Calculated properties

Formula & Space group & System & Theory & Remark & Principal value of A(¹⁹F) with the smallest magnitude [MHz] & Principal fluorine-19 hyperfine coupling of intermediate magnitude [MHz] & ¹⁹F hyperfine A-tensor eigenvalue with the largest absolute value [MHz] & Core contribution to the ¹⁹F Fermi-contact hyperfine coupling [MHz] \\
\hline
α-Al2O3 & R-3c & F on O's site next to Zr on Al's site, charge -1, spin 1/2, about C1 symmetry, nucleus: F with 1 Al at 1.73 Å and 1 Zr at 2.11 Å, part of the defect, 2.11 Å from the atom with the most spin & HSE06 & in a test radical the isotropic part was over 25% off the all-electron value & 2.64 & -17.3 & 170 & -36.6 \\